Computed values

crystal & case & theory & remark & initial-state ΔBE(In 1s) vs. the In mean in the defect-free film [eV] & In 1s binding energy shift without final-state effects, relative to the same atom in the absence of the defect [eV] \\
\hline
InGaZnO4 (amorphous) & In atom (bonded to 5 O; 3.05 Å from the defect) at an O vacancy holding two H (charge 0; as two H on metals; the missing O was bonded to 2 Ga and 1 Zn; nearest metals Ga at 1.9 Å, Zn at 2.1 Å, Ga at 2.5 Å, Ga at 3.1 Å and Zn at 3.4 Å) & r2SCAN & not checked against measurements; a learned potential made the glass; with the core hole its sign may differ & -0.19 & 0.04 \\